First-principles data

orthorhombic ZnMnCdS₃ in Imm2, orthorhombic was studied in DFT (LDA) (remark: not the ground state), where its net magnetic moment equals 0.83 μB per atom.